{"formula": "perovskite gadolinium manganite", "case": "(100) facet", "xc": "DFT-r2SCAN", "remark": "on (100), O next to Gd, H to Gd and O", "dissociation barrier of adsorbed H2O with the functional used in this calculation [eV]": 0.06, "H2O dissociation TS energy (functional used in this trial) [eV]": -0.97}
{"formula": "tetragonal barium molybdate", "case": "(001) facet", "xc": "DFT-r2SCAN", "remark": "on (001), O next to Ba and Mo, H to O", "dissociation barrier of adsorbed H2O with the functional used in this calculation [eV]": 0.70, "H2O dissociation TS energy (functional used in this trial) [eV]": -0.02, "dissociative adsorption energy of H2O (adjacent fragments) with the functional used in this run [eV]": -0.17}
{"formula": "MgO6Pt3", "sg": "Cmmm", "case": "(021) facet", "xc": "DFT-r2SCAN", "remark": "on (021), O next to Pt, H to O and Pt", "dissociation barrier of adsorbed H2O with the functional used in this calculation [eV]": 0.04, "H2O dissociation TS energy (functional used in this trial) [eV]": -1.10}